PBEsol on rescaled r²SCAN geometries gives cleavage through a sheet of Ir on Co sites in the (111) plane of CoSi2 in Fm-3m (CaF2-type structure, Ir areal density 2.05 nm⁻² or 1 per 4 in-plane primitive cells, neutral supercell, cut between layers spaced 1.53 Å, Si outermost on both faces) (remark: not checked against measurements) a change in relaxed work of separation per Ir atom (bulk-to-surface segregation energy, negative if embrittling) of -0.43 eV, a relative change in relaxed work of separation with respect to the pure crystal of -4.1 % and a relaxed W_sep (total for the two surfaces) of 3.28 J/m^2.